DFT results

Within DFT (r2SCAN), an In atom (bonded to 5 O; 3.49 Å from the defect) at an O vacancy (charge +2; the missing O was bonded to 3 In; nearest metals In at 2.0 Å, In at 2.5 Å, In at 3.4 Å, In at 3.5 Å and In at 3.7 Å) in a-InZnO (In:Zn = 2:1) (remark: such values missed their lab check, which had only other elements; a learned potential made the glass) is found to have a ¹¹⁵In nuclear quadrupole coupling constant (C_Q) of -124 MHz and a quadrupolar asymmetry of 0.39.

Within r2SCAN ΔSCF, interstitial Te (Te<sub>i</sub>) in zinc-blende CdTe (charge +2, atom: Cd with 4 Te at 2.74 to 3.20 Å, 3.2 Å from the defect) (remark: such values missed their lab check, which had only other elements; metastable, as the same atoms form a lower defect) is found to have a Cd 3d core-level shift relative to the perfect crystal of 0.94 eV, a Cd 3d initial-state CLS vs. defect-free bulk of 0.97 eV and a final-state term of the Cd 3d CLS (referenced to the defect-free bulk) of -0.03 eV.

Within r2SCAN+rVV10, GaN(10-10):OH,H (one OH per top Ga, one H per top N) with 1.0 OH nm⁻² → F (A = 0.99 nm² per surface cell) is found to have a mean Bader charge per added fluorine atom bonded to 1 Ga of -0.77 e and a mean F-Ga bond distance for added F coordinated to 1 Ga of 1.790 Å.

the reaction 5 Sc(MeCp)3(g) + 9/2 SiCl4(g) → Sc5Si3(s) + 15 cyclo[C(CH2)CHCHCHCH](g) + 3/2 SiCl2(g) + 15 HCl(g) was studied in optB88-vdW//rev-vdW-DF2 (remark: this method missed its lab check, putting depositions too far uphill), where its electronic contribution to the reaction energy equals 44.11 eV, its reaction Gibbs energy at 200 °C with all gaseous species at partial pressures of 1 bar equals 25.47 eV, its reaction Gibbs energy at 300 °C with all gaseous species at partial pressures of 1 bar equals 22.12 eV and its reaction Gibbs energy at 400 °C with all gaseous species at partial pressures of 1 bar equals 18.78 eV.

A C atom (bonded to 3 H and N; one of 4 alike) of intact adsorbed Mo(NtBu)2(NMe2)2 on hydroxylated monoclinic HfO2(-111), with 2.3 terminal OH and 2.3 bridging OH per nm² (coverage 0.57 per nm²) was studied in r2SCAN ΔSCF on r2SCAN+rVV10 geometries (remark: not checked against measurements), where its shift in C 1s binding energy relative to C bonded to 3 H and N in the gas-phase Mo(NtBu)2(NMe2)2 molecule equals -0.88 eV, its initial-state part of the C 1s shift (relative to C bonded to 3 H and N in gaseous Mo(NtBu)2(NMe2)2) equals 0.29 eV and its final-state (screening) part of the C 1s shift (relative to C bonded to 3 H and N in gaseous Mo(NtBu)2(NMe2)2) equals -1.17 eV.

Within hybrid DFT (HSE06), a C–Ga defect pair (C<sub>Al</sub>–Ga<sub>Al</sub>) in alpha-Al<sub>2</sub>O<sub>3</sub> (charge 0, spin 1/2, about C1 symmetry, nucleus: O with 4 Al at 1.84 to 1.97 Å, 2.56 Å from the atom with the most spin) (remark: this charge is never the stable one) is found to have an isotropic ¹⁷O HFCC of -7.79 MHz, an A<sub>dip</sub>(¹⁷O) (A∥ = A<sub>iso</sub> + 2A_dip) of -2.97 MHz, an oxygen-17 quadrupole coupling constant (QCC) of 2.53 MHz, a η<sub>EFG</sub> of 0.52, an atomic spin population (Voronoi partitioning) of 0.019 electrons and a s contribution to the site's PAW-sphere spin magnetisation of 0.001 electrons.

a single Co adatom on Ta(110) with Sb in a quarter of its top layer was studied in r2SCAN+rVV10 (remark: functionals disagree on its spin; the added element's arrangement is assumed), where its shortest distance to an Ta atom at the transition state of the lowest-barrier hop equals 2.34 Å, its perpendicular height at the transition state for the most favourable hop, referenced to the clean surface's highest atom equals 1.22 Å, its Bader charge at the saddle point of the lowest-barrier hop equals -0.33 e and its magnitude of the Hirshfeld atomic spin population N↑ − N↓ of the adatom at the easiest hop's saddle point equals 1.70 μB.

the product complex of the gas-phase ligand exchange Zr(N(CH3)2)4 + AlCl3 → Zr(N(CH3)2)3Cl + Al(N(CH3)2)Cl2 (spin multiplicity 1) was studied in ωB97X-D3(BJ), where its d(Zr–N) for the bond broken by the reaction equals 2.37 Å, its Zr–N Mayer BO (bond cleaved in the reaction) equals 0.40, its d(Al–Cl) for the bond broken by the reaction equals 4.81 Å, its Al–Cl Mayer BO (bond cleaved in the reaction) equals 0.00, its Zr–Cl separation for the bond created by the reaction equals 2.44 Å and its zirconium-chlorine bond order from Mayer analysis for the bond that the reaction forms equals 1.02.

Within DFT (r2SCAN), a Ga atom (neighbours O at 1.89, 1.91, 1.98 and 2.11 Å; H at 1.61 Å; nearest metal In at 2.99 Å; 1.61 Å from the defect) at an O vacancy with one H 3.8 Å away (charge -1; as H on metal; the missing O was bonded to 1 Ga and 2 Zn; the metals nearest to the vacant site are In at 1.6 Å, In at 1.8 Å, Zn at 1.9 Å, Zn at 3.5 Å and In at 3.6 Å) in amorphous oxide with a metal composition of In:Ga:Zn = 5:1:3 (remark: not checked against measurements; a learned potential made the glass; it may ionize in a larger cell; metals trap two of the electrons, and in HSE06 such forms are almost never as stable as charge +1; without the cell's charged background, about 0.2 eV higher per unit of positive charge; with the core hole its sign may differ) is found to have an initial-state Ga 1s core-level binding energy shift relative to the Ga average in the defect-free film of 0.59 eV and an initial-state Ga 1s core-level shift (CLS) from the same atom's binding energy in the pristine structure of 0.36 eV.

An As–H defect pair (As<sub>Ge</sub>–H<sub>i</sub>) in argutite (GeO<sub>2</sub>) (charge +1, spin 1/2, about C1 symmetry, nucleus: H with 1 O at 0.99 Å, part of the defect, 2.52 Å from the atom with the most spin) was studied in r2SCAN on HSE06 geometries (remark: this charge is never the stable one), where its ¹H Fermi contact coupling equals -7.61 MHz, its axial component b of the ¹H hyperfine tensor (with A∥ = a + 2b) equals 5.15 MHz and its atomic spin population (Voronoi partitioning) equals 0.002 electrons.

Within DFT (r2SCAN), InAs (space group F-43m, #216) (compressive loading in the [111] direction, uniaxial stress state) (remark: not checked against measurements; in r2SCAN an instability sets in before the peak) is found to have a compressive σ<sub>ideal</sub> (Cauchy stress, first peak) of 14.6 GPa, a nominal compressive strain at the stress maximum of 22 % and an ideal strength to Young's modulus ratio of 0.155.

A Si atom (in a molecule with no bond to the surface; bonded to C and 3 Cl) of intact adsorbed Si(nPr)Cl3 on bare Cu(111) (coverage 1.14 per nm²) was studied in PBEsol ΔSCF on r2SCAN+rVV10 geometries (remark: not checked against measurements; at best metastable, as a reacted form is lower; a charge-transfer final state, so the main line may lie higher), where its core-level Si 2p3/2 binding-energy shift (relative to Si bonded to C and 3 Cl in gaseous Si(nPr)Cl3, after adding the adsorbate-free surface's work function) equals -1.17 eV.

Within DFT (r2SCAN), O_i near the a-Al<sub>2</sub>O<sub>3</sub>/a-In<sub>3</sub>GaZn<sub>2</sub>O<sub>8</sub> interface (2.2 Å from interface 1 inside amorphous Al<sub>2</sub>O<sub>3</sub>, coordinated by 1 Al + 1 In + 1 O in the +2 charge state and by 2 Al + 1 In in the -2 state) (remark: one site in one model; shallow levels aren't counted) is found to have a stable charge state at the a-In<sub>3</sub>GaZn<sub>2</sub>O<sub>8</sub> VBM of 1 e and a stable charge state at the CBM of amorphous In<sub>3</sub>GaZn<sub>2</sub>O<sub>8</sub> of -1 e.

CH<sub>2</sub>CCHCCH_ads → CH<sub>2</sub>CCHCC_ads + H_ads on aluminum-terminated NiAl(100) was studied in rev-vdW-DF2 (remark: not checked against measurements), where its reaction energy with each species adsorbed separately equals 0.42 eV.

the reaction Al(C2H5)2(EtCp)* → Al(C2H5)2* + (EtCp)* on Al-terminated Ni2Al3(10-11) was studied in harmonic transition-state theory on RPBE//rev-vdW-DF2, where its log10(k<sub>rev</sub>/s⁻¹) at 300 °C, per site at unit coverages equals 8.6 and its log10 of the reactive sticking coefficient at 300 °C equals -1.7.

A Sc atom occupying a Si lattice site (Sc<sub>Si</sub>) in TiSi<sub>2</sub> (space group Fddd, #70) (chemical potentials bounded by the elemental phases or spontaneous vacancy formation, competing compounds not considered) was studied in PBEsol on r2SCAN geometries (remark: not checked against measurements), where its solution energy of Sc under Ti-rich conditions, relative to bulk Sc equals 0.37 eV and its solution energy of Sc under Si-rich conditions, relative to bulk Sc equals 1.38 eV.

an added Ga atom in a-La<sub>2</sub>Si<sub>2</sub>O<sub>7</sub> (charge state +3, averaged over cells) was studied in DFT (r2SCAN) (remark: a learned potential made the glass), where its Bader charge of Ga in the initial-state minimum before the hop equals 1.97 e, its net spin moment at the start of migration equals 0.0 μB, its distance between Ga and the closest neighboring atom in the initial configuration for migration equals 1.80 Å and its network deformation energy of the glass in the initial configuration of the diffusion hop equals 5.92 eV.

Within DFT (PBEsol), the band of the C-H stretch of CH bonded to two C and Hf (10 modes per cell) at the reacting site before the step O-Hf(C5H5)2Cl* + H2O → O-Hf(C5H5)2(OH)* + HCl (earlier: HfCp2Cl2 binds at O-H and loses Cl as HCl) on α-cristobalite SiO<sub>2</sub>(101) surface with 4.9 single silanol groups per nm² (A<sub>cell</sub> = 1.6 nm²) (remark: such values missed their lab check in r2SCAN+rVV10) is found to have a mean harmonic wavenumber weighted by IR intensity of 3138 cm-1.

Cu at the coincidence interface of Mo(110) with two sheets of graphene (substituting on the most compressed Mo site, one solute atom per 1.12 nm², matched at 16:22 surface cells, rotated by 6.2°, graphene strained by -0.1% and -2.6%) was studied in r2SCAN+rVV10 (remark: not checked against measurements; an idealized interface, with no sites tried inside the graphene), where its energy change on moving the solute from a substitutional site in bulk Mo to the segregation site equals -0.60 eV.

Within optB88-vdW//rev-vdW-DF2, CH<sub>3</sub>CH<sub>2</sub>CH<sub>2</sub>CH<sub>2</sub>* on Rh(100) (remark: the same calculation in rev-vdW-DF2 missed its lab check) is found to have a formation energy relative to CH<sub>4</sub>(g) and H<sub>2</sub>(g) of 1.84 eV.

Within PBEsol on r2SCAN geometries, interstitial Ge diffusion in NbB<sub>2</sub> (space group P6/mmm, #191) (remark: not checked against measurements; a lower path may be missing) is found to have a migration energy in the (001) plane of 3.54 eV, an upper bound on the migration barrier for three-dimensional diffusion of 3.54 eV, a highest saddle-point energy along the Ge diffusion path relative to bulk Ge of 12.91 eV and a migration barrier for purely interstitial diffusion, without occupying a host lattice site of 0.48 eV.

gaseous Sb(OH)(OiPr)2⁻ (doublet, anion of: hydroxodiisopropoxoantimony) was studied in ωB97X-D3(BJ), where its zero-point energy equals 5.664 eV.

The band of the bend of OH bonded to two Zn (the lower in wavenumber of 2 such; one mode per cell) at the reacting site after the step O-H* + O-AlCl2* → (O)2AlCl* + HCl (earlier: AlCl3 monomer binds at O-H and loses Cl as HCl) on amorphous InGaZnO<sub>4</sub> surface carrying 6.9 × 10¹⁴ OH/cm² (A<sub>cell</sub> = 1.2 nm²) was studied in DFT (PBEsol) (remark: such values missed their lab check in r2SCAN+rVV10; one small patch, and a learned potential made the glass; other bonds also changed, which the equation doesn't show; the product may have lower forms), where its harmonic vibrational wavenumber ν̃ equals 751 cm-1.

interstitial H near the interface of pseudomorphic Si on Si0.75Ge0.25(001) (4.1 Å on the Si side of interface 1, coordinated by 2 Si at charge +1 and by 1 Si at charge -1) was studied in hybrid DFT (HSE06) (remark: one site in one model; this method missed its lab check; includes rebonding), where its ΔQ (+1/-1) equals 4.9 amu^½ Å.